DFT results

Formula  Space group  Theory  Remark  Result
Hf$_2$Ta$_4$N$_3$ (101) surface  P4$_2$/mnm  r2SCAN meta-GGA  -  γ$_{surf}$ 2.4 J m⁻²
RuO$_2$(110)/1L Bi$_2$Se$_3$ junction  -  r2SCAN+rVV10  -  work of adhesion W$_{adh}$ for rigid separation 0.393 J m⁻²; vertical distance between the monolayer and the surface 2.19 Å; WF of the contact 5.47 eV; vacuum level change (sheet-covered minus bare surface) -0.110 eV
Cr(110)/SiO$_2$(001) (α-cristobalite type) stack  -  r2SCAN+rVV10  -  interface distance d$_{int}$ 1.37 Å
La(0001) [P6$_3$/mmc]/InGaO$_3$(0001) [P6$_3$/mmc] interface  -  r2SCAN+rVV10  this method failed a lab check: work of separation  ideal work of separation (W$_{sep}$) 3.85 J m⁻²
interface of Zn$_{0.0625}$Cd$_{0.9375}$Te with Cd$_{0.125}$Mg$_{0.875}$Te on CdTe(001)  -  HSE06 + spin-orbit coupling  -  conduction band lineup (Cd$_{0.125}$Mg$_{0.875}$Te measured from Zn$_{0.0625}$Cd$_{0.9375}$Te) 0.786 eV; valence band lineup (Zn$_{0.0625}$Cd$_{0.9375}$Te measured from Cd$_{0.125}$Mg$_{0.875}$Te) 0.586 eV; theoretical bandgap of Zn$_{0.0625}$Cd$_{0.9375}$Te 1.27 eV; theoretical bandgap of Cd$_{0.125}$Mg$_{0.875}$Te 2.64 eV
F-43m InP(110) on Pm-3m KMnF3(110), fit 2  -  r2SCAN+rVV10  -  ideal work of separation (W$_{sep}$) 0.788 J m⁻²; shortest distance across the interface 2.25 Å; interface dipole barrier 0.946 eV
Nb$_3$Si(110) [P4$_2$/n]/Sr$_3$BiN(110) [Pm$\bar{3}$m] interface, lattice match 2  -  r2SCAN+rVV10  -  shortest distance across the interface 1.90 Å; interface dipole barrier 2.94 eV
Hf/InAs(001) Schottky contact  -  r2SCAN with HSE06 band edges  this method failed a lab check: a barrier's change between two contacts on one III–V crystal; this method failed a lab check: a barrier's change between two nitrides or other such compounds on Si or Ge  Schottky barrier Φ$_n$ -0.452 eV; Schottky barrier Φ$_p$ 0.701 eV